sudovikovite (PtSe₂), neutral selenium interstitial, Pt-rich chemical potentials, 27 atoms per supercell, biaxial ε_∥ = +1.6% in (0001) / DFT-PBE (remark: doubtful: it includes the strain energy of another functional's geometry) / E_form 4.15 eV
monoclinic GeSiN₂O (space group No. 8) / DFT-PBE / mean bond length at the Ge site for 4-fold coordination 1.827 Å
cubic MgO (space group No. 216), (110) surface, slab thickness = 16.3 Å / MACE-MPA-0 (machine-learned potential) / surface energy 1.37 J/m2; vs measured: MgO (Fm-3m): mean surface energy 1 J/m² (298 K, in vacuum or inert gas)
monoclinic Ga₂Al₂GeO₈ (space group No. 12), neutral missing oxygen atom (next to 1 Ga and 2 Ge), calculated in a cell of 26 atoms / DFT-PBEsol / theoretical largest energy gap near the Fermi level 2.537 eV / theoretical energy of the lowest unoccupied state relative to the highest occupied state 2.537 eV